Simulation summary

Q: What does DFT-LDA give for monoclinic K3ScH2F4 in C2/m, no. 12 (remark: doubtful)?
A: The hole mass (harmonic mean over directions) is 1.849 m_e.

Q: What does AM05 give for monoclinic GeC7 in Cm, no. 8?
A: The hole mass (harmonic mean over directions) is 0.536 m_e.

Task: estimate the r2SCAN meta-GGA result for orthorhombic Cs4K3RbHg4Te4 in P222, no. 16.
Answer: hole mass (harmonic mean over directions) 0.803 m_e and energy of mixing from CsRbHgTe and CsKHgTe in the P4222 structure 4.439 meV/atom

Q: What does r2SCAN+D3(BJ)-ATM give for monoclinic Cu2CdSiS3Se in Cm, no. 8?
A: The hole mass (harmonic mean over directions) is 0.536 m_e.

Q: What does GGA-PBEsol give for monoclinic Mg2V2O7 in C2/m, no. 12?
A: The hole mass (harmonic mean over directions) is 2.037 m_e, the shear modulus (Hill average) is 43.27 GPa, the Young's modulus (Hill average) is 114.9 GPa, the Poisson's ratio (Hill average) is 0.327 and the longitudinal speed of sound in a polycrystal is 7.159 km/s.

Q: What does GGA-PBEsol give for hexagonal Al3PAs2 in P6_3mc, no. 186?
A: The hole mass (harmonic mean over directions) is 0.317 m_e, the shear modulus (Hill average) is 39.72 GPa, the Young's modulus (Hill average) is 101.6 GPa, the elastic constant C11 is 135.6 GPa and the elastic constant C12 is 53.87 GPa.

Task: estimate the TASK result for monoclinic Na4SiCN4 in C2/m, no. 12.
Answer: hole mass (harmonic mean over directions) 2.631 m_e

Task: estimate the r2SCAN meta-GGA result for triclinic SrAs2SeS3 in P1, no. 1 (remark: doubtful).
Answer: hole mass (harmonic mean over directions) 1.278 m_e

Task: estimate the mBEEF result for cubic Ca3PBr3 in Pm-3m, no. 221.
Answer: hole mass (harmonic mean over directions) 0.546 m_e

Q: What does GGA-PBEsol give for rhombohedral HgAlBSnO6 in R3, no. 146 (remark: doubtful)?
A: The hole mass (harmonic mean over directions) is 1.824 m_e.

Q: What does GGA-PBEsol give for orthorhombic Sr4HfTiO8 in Cmmm, no. 65 (remark: doubtful)?
A: The hole mass (harmonic mean over directions) is 1.491 m_e.

Q: What does r2SCAN+D4 give for CdHgZn3Te5 in R3m?
A: The hole mass (harmonic mean over directions) is 0.205 m_e.

Q: What does r2SCAN meta-GGA give for rhombohedral ZrTeHI in R3m, no. 160?
A: The hole mass (harmonic mean over directions) is 0.668 m_e.

Q: What does r2SCAN meta-GGA give for monoclinic Cd2Hg2ZnS5 in Cm, no. 8?
A: The hole mass (harmonic mean over directions) is 0.258 m_e.

Q: What does GGA-PBEsol give for Be3HgTe4 in P-43m?
A: The hole mass (harmonic mean over directions) is 0.260 m_e, the shear modulus (Hill average) is 28.37 GPa, the Young's modulus (Hill average) is 72.68 GPa, the elastic constant C11 is 82.78 GPa, the elastic constant C12 is 41.57 GPa and the elastic constant C44 is 35.15 GPa.

Task: estimate the DFT-LDA result for a sheet of rhombohedral MgI2 in R-3m, no. 166 (2 layers thick).
Answer: hole mass (harmonic mean over directions) 0.759 m_e